DFT results

Task: estimate the r2SCAN meta-GGA result for the Np-Rh-Zn compound NpRh3Zn2 (P-3m1, No. 164).
Answer: DOS at EF with SOC 0.73 per eV per atom

Q: What does r²SCAN+U give for ZnFeCrO4 spinel (Imma, No. 74)?
A: The elastic constant C44 is 91.2 GPa, the elastic constant C55 is 88.3 GPa and the elastic constant C66 is 56.3 GPa.